Simulation summary

formula, functional, shortest C–Ru bond length between adsorbate and surface [Å], longest intra-adsorbate C-C bond length [Å]
CH3C(CH3)CH3 adsorbed on Ru(10-11), rev-vdW-DF2, 2.16, 1.53